Simulation summary

Cu2ZnGeSe4 (space group I-4), (110) surface, ending in CuZnSe2 over CuGeSe2
functional: r²SCAN
workfunction: 5.56 eV

orthorhombic Co2GaY6(011) (space group Immm, orthorhombic), terminated by Y over Co
functional: r²SCAN
workfunction: 2.99 eV

MnPt5 (space group C2/m), (110) surface, ending in Pt over Pt, Pt, Pt and Pt
functional: r²SCAN
workfunction: 5.31 eV

EuGe2-type CaSi2 (space group P-3m1), (0001) surface, ending in Si over Si
functional: r²SCAN
workfunction: 4.59 eV

orthorhombic AuPt2Zn4(110) (space group Cmmm, orthorhombic), terminated by Zn over Pt
functional: r²SCAN
workfunction: 4.67 eV

PdCrO2 (space group R-3m), (10-11) surface, ending in half a plane of O over half a plane of Cr, half a plane of O, half a plane of Pd and O
functional: r²SCAN
workfunction: 5.35 eV

Zr4PSe5 (space group C2/m), (201) surface, ending in Se over Zr and Zr
functional: r²SCAN
workfunction: 4.45 eV

hexagonal Ge3SSc5(0001) (space group P63/mcm, hexagonal), terminated by Sc3Ge3 over Sc2S
functional: r²SCAN
workfunction: 3.95 eV

tetragonal Bi10Ca11(001) (space group I4/mmm, tetragonal), terminated by 4 Ca over Bi
functional: r²SCAN+rVV10
workfunction: 2.88 eV

orthorhombic ordered SnTe0.75Se0.25(110) (space group Cmmm, orthorhombic), terminated by half a plane of Sn over 2 Te
functional: r²SCAN+rVV10
workfunction: 4.01 eV

rhombohedral Sb3Se4(0001) (space group R-3m, rhombohedral), terminated by Se over Sb
functional: r²SCAN+rVV10
workfunction: 4.60 eV

orthorhombic OTi4(001) (space group Pmmm, orthorhombic), terminated by half a plane of Ti2O over 2 Ti
functional: r²SCAN
workfunction: 3.82 eV

rhombohedral Al9LaNi3(01-12) (space group R32, rhombohedral), terminated by half a plane of LaAl over Al, Al and Ni2Al
functional: r²SCAN
workfunction: 3.82 eV

Mg2TiRh5B2 (space group P4/mbm), (110) surface, ending in 2 Rh over Mg2Rh2B2
functional: r²SCAN
workfunction: 4.04 eV

hexagonal AgSn3Zr5(0001) (space group P63/mcm, hexagonal), terminated by Zr3Sn3 over Zr2Ag
functional: r²SCAN
workfunction: 4.01 eV

ZrPtZn5 (space group P4/mmm), (100) surface, ending in 3 Zn over ZrPtZn2
functional: r²SCAN
workfunction: 3.94 eV